Simulation summary

Calculations on a Ca_Ga-Ga_i pair in beta-gallium oxide [C2/m] (charge +1, spin 1/2, on the Ga site with 6 O at a mean 2.00 Å, about C1 symmetry, nucleus: Ca with 6 O at 2.16 to 2.30 Å, part of the defect, 5.9 Å from the atom with the most spin) with DD-PBE0 on HSE06 geometries (remark: this charge is never the stable one) yield a ⁴³Ca nuclear quadrupole coupling constant of -3.14 MHz and an integrated spin magnetization in the atom's Voronoi volume of 0.000 electrons.